Calculated properties

1. rhombohedral Cu4 Ni3 in R3m: DFT (r2SCAN) lattice constant a 2.492 Å, lattice constant c 42.96 Å